Calculated properties

crystal; symmetry; method; DD-r2SCANH minimum direct gap minus fundamental gap [eV]
BaCd(N3)4; I-42m; DD-r2SCANH with spin-orbit coupling; 0.00
titanite-type CaGe2O5; C2/c; DD-r2SCANH with spin-orbit coupling; 0.03
Na5AuC3O9; P-1; DD-r2SCANH with spin-orbit coupling; 0.00
CuLi3O3; P4_2/mnm; DD-r2SCANH with spin-orbit coupling; 0.16
AlCs2H3; P6_3mc; DD-r2SCANH with spin-orbit coupling; 0.00
B2O3 (diboron trioxide); P3_2; DD-r2SCANH; 0.00
BeLiCl3; C222_1; DD-r2SCANH; 0.09
MoNaO2; P-1; DD-r2SCANH with spin-orbit coupling; 0.11
chalcopyrite ZnSiP2; I-42d; DD-r2SCANH with spin-orbit coupling; 0.00
Li2SiF6 (lithium silicofluoride); P312; DD-r2SCANH; 0.17
AuLi3O3; P4_2/mnm; DD-r2SCANH with spin-orbit coupling; 0.19
Sr(OH)F (strontium hydroxide fluoride); Pnma; DD-r2SCANH with spin-orbit coupling; 0.00
wurtzite zinc monoxide; P6_3mc; DD-r2SCANH with spin-orbit coupling; 0.00
MgBa2F6; I4/mmm; DD-r2SCANH with spin-orbit coupling; 0.03
NaLiCO3 (sodium lithium carbonate); P-62m; DD-r2SCANH; 0.00
AlGaP2; P6_3mc; DD-r2SCANH with spin-orbit coupling; 0.13